r2SCAN+rVV10 run on (101)-oriented alpha-cristobalite SiO2 with 4.9 Q3 Si-OH surface sites per nm², loss peak (mostly the O-H stretch of hydrogen-bonded OH bonded to Si; the higher in wavenumber of 2 such) in the infrared difference spectrum (after less before, reacting groups only, field normal to the surface, 20 cm-1 line width) of the step O-Ru(C5H5)(CO)2* + H2O → O-Ru(OH)(CO)2* + CpH (earlier: RuCpEt(CO)2 binds at O-H and loses Et as C2H6), 1.6 nm² supercell (remark: such values missed their lab check in r2SCAN+rVV10; the product may have lower forms) finished: harmonic vibrational wavenumber ν̃ = 3625 cm⁻¹
HSE06 hybrid DFT run on monoclinic hafnium oxide, complex formed by Al replacing Hf and a Cu interstitial defect, charge -1, spin 1/2, about C1 symmetry, nucleus: Hf with 7 O at 2.07 to 2.26 Å and 1 Cu at 2.71 Å, 2.71 Å from the atom with the most spin (remark: hardly checked against measurements for such a metal; this charge is never the stable one; the orbital term is left out, and may be large; the isotropic part lacks core polarization) finished: smallest-magnitude principal value of the ¹⁷⁷Hf hyperfine tensor = -1.68 MHz, principal component of A(¹⁷⁷Hf) with the second-largest magnitude = -3.75 MHz, ¹⁷⁷Hf HFC principal value Aii (greatest in magnitude) = 10.6 MHz